{"formula": "ZrTiAgCu", "sg": "P4mm, #99", "xc": "rev-vdW-DF2", "remark": "doubtful: it includes the strain energy of another functional's geometry", "mixing energy relative to Ti₂AgCu and Zr₂AgCu in the P4mm structure [meV/atom]": 14.22}
{"formula": "ZrTi₃Ag₂Cu₂", "sg": "I4mm, #107", "xc": "RPA@r2SCAN", "mixing energy relative to Ti₂AgCu and Zr₂AgCu in the P4mm structure [meV/atom]": 16.62}